First-principles data

NbNi4Ga (C2/m), -2% biaxial strain in the (010) plane / PBEsol / volume 11.9 Å³ per atom